Calculated properties

YScO3 (#167)
functional: WC
calculated band gap: 3.75 eV
experiment: YScO3 (amorphous): band gap = 6.0 eV (film)